- gas-phase dissociative ionization e⁻ + InCl2(OSiMe3) → InCl(OSiMe3) + Cl⁺ + 2 e⁻: B2GP-PLYP-D3(BJ)//ωB97X-D3(BJ) (remark: not checked against measurements) thermochemical threshold energy at 0 K 16.58 eV
- SiC (polytype 3C, space group F-43m, dopant Te, Si-site dopant occupancy 3.12%, concentration 1.5×10²¹ cm⁻³), without spin-orbit coupling, r2SCAN cell size and shape kept as before doping, periodically spaced neutral dopants, local point group -43m: TASK on r2SCAN geometries (remark: not checked against measurements; another form is close in energy, and other methods may prefer it) Fermi level above the conduction band edge (undoped host with as many electrons in rigid bands) 1.031 eV, density of states at the Fermi level (undoped host with as many electrons in rigid bands) 5.2e+21 per eV per cm³
- GaAs, V_Ga, charge state 0, total spin 3/2, approximate point group C3v: DD-PBE0 on HSE06 geometries net spin on all the As atoms 2.55 electrons, net spin on all the Ga atoms 0.45 electrons
- NiSi2, A step (close-packed, with a square microfacet) on the (111) surface, fluorite structure, unreconstructed, terrace ending in a whole Si-Ni-Si layer, one layer high, from the vicinal (112) surface with terraces 8.8 Å wide, second lowest-energy edge termination in PBEsol at midway chemical potentials, whose least coordinated atom is Si with 5 neighbours, with 1 more Si atom per period than the crystal and its terraces would have, for the Si atom with 7 neighbours within 2.80 Å: PBEsol outward displacement from the bulk site (normal to the vicinal surface) 0.01 Å, mean change in its bond lengths from the bulk -1.5 %
- the gas-phase dissociation MnO(OH)⁻ → MnO⁻ + OH: ωB97M-V//ωB97X-D3(BJ) (remark: not checked against measurements) dissociation energy at 0 K 4.22 eV
- single Cr atom on free-standing ML 1H-MoS2 with one empty S column, at its adsorption site: r2SCAN+rVV10 (remark: this method missed its lab check) distance from the sheet's mid-plane 2.16 Å
- gas-phase reaction MoO3 → MoO2 + O: a collision-limit estimate on r2SCAN-D4//PBE0-D3(BJ) (remark: not checked against measurements) log10 of an upper bound on the high-pressure rate constant in s⁻¹ (200 °C) -47.5, log10 of an upper bound on the high-pressure rate constant in s⁻¹ (300 °C) -36.1, log10 of an upper bound on the high-pressure rate constant in s⁻¹ (400 °C) -28.1
- clean copper (111) surface, reaction [C4H9S]* + RuCp2 → C5H5* + [C4H9S]Ru(C5H5) (RuCp2 = bis(cyclopentadienyl)ruthenium) at a full inhibitor layer of butanethiol (bound by BuSH → C4H9S* + ½ H2; 6.1 per nm²), 1.48 nm² supercell, gas pressure 10 Pa: transition-state theory on optB88-vdW//r2SCAN+rVV10 (remark: not checked against measurements; a surface atom is drawn up, over an unknown barrier; an inhibitor lifts off the surface, over an unknown barrier; from a constrained structure, not a true saddle; its electronic state is in doubt; with estimated vibrations) log10 of the rate constant of the reaction from the adsorbed state in s⁻¹ (250 °C) -33.8
- a-InGaZnO4 (cooling rate 3 K/ps), Ga atom (bonded to 4 O; 3.84 Å from the defect) at interstitial H (charge -1; as H on metal; nearest metals Zn at 1.8 Å, Zn at 2.0 Å, Ga at 2.0 Å, Ga at 2.8 Å and Zn at 3.1 Å): r²SCAN (remark: such values missed their lab check; a learned potential made the glass; usually not the lowest form at this charge; the sign means little, as η is near 1) quadrupole coupling C_Q of ⁷¹Ga -24.0 MHz, field-gradient asymmetry η 0.91
- gaseous SnEt, name: ethyltin: binary-encounter-Bethe (BEB) theory on Hartree-Fock orbitals with an ωB97M-V threshold (remark: not checked against measurements) total electron-impact ionization cross section at 8 eV 0.450 Å², total electron-impact ionization cross section at 10 eV 1.40 Å², total electron-impact ionization cross section at 12 eV 2.35 Å², total electron-impact ionization cross section at 15 eV 3.70 Å², total electron-impact ionization cross section at 20 eV 6.11 Å², total electron-impact ionization cross section at 30 eV 8.99 Å²
- CH3C(C)CO/Ru(0001) adsorption system: RPBE//rev-vdW-DF2 (remark: the same calculation in rev-vdW-DF2 missed its lab check) formation energy (against CH4(g), H2O(g) and H2(g)) 5.07 eV
- CHCCHC(ads) → CCHC(ads) + CH(ads) on Ir(111): non-spin-polarized r2SCAN+rVV10//rev-vdW-DF2 in VASP (remark: the same calculation in rev-vdW-DF2 missed its lab check; these minima needn't be the lowest) forward barrier from the local minimum just before the transition state 0.090 eV, reverse barrier from the local minimum just after the transition state 1.199 eV
- cubic BAs [F-43m], Na_i, in the lowest-lying minimum on its diffusion path: PBEsol (remark: not checked against measurements) relaxation volume (charge +1, Fermi level at the valence band top) 16.9 Å³, relaxation volume (charge +1, Fermi level at the conduction band bottom) 15.8 Å³
- alpha-Al2O3, Rh_Al, spin-polarized, total moment 2 μB at charge state +2 and 1 μB at charge state +1: r2SCAN + one-dimensional multiphonon theory with HSE06 coupling (remark: depends on where the coupling is taken; such values missed their lab check badly, and real capture can be far faster) direct multiphonon capture cross-section at 300 K (hole capture at charge +1) 5e-22 cm²
- one N atom replacing one O atom in amorphous Ga-Zn oxide (Ga:Zn atomic ratio 1:1), O site with d(O–Ga) = 1.79 Å and d(O–Zn) = 1.90, 1.95 Å in the defect-free cell: r²SCAN (remark: a learned potential made the glass; not checked against measurements, and a related check on crystals missed; one site in one model) reaction energy of filling the O vacancy (negative if favourable) (from ½N2, charge 0 when empty and -1 when filled, Fermi level at the conduction band minimum) 0.25 eV, reaction energy of filling the O vacancy (negative if favourable) (from ½N2, charge +2 when empty and -1 when filled, Fermi level at the conduction band minimum) -0.97 eV
- NHNH* → 2 NH* on W(110): harmonic transition-state theory on r2SCAN+rVV10//rev-vdW-DF2 (remark: the same calculation in rev-vdW-DF2 missed its lab check on barriers) log10 of the forward rate constant in s⁻¹ (200 °C) 11.9, log10 of the forward rate constant in s⁻¹ (300 °C) 12.2, log10 of the forward rate constant in s⁻¹ (400 °C) 12.4, log10 of the backward rate constant in s⁻¹ (300 °C, per site at unit coverages) -13.0, log10 of the reaction probability per collision from the gas (300 °C) 0.0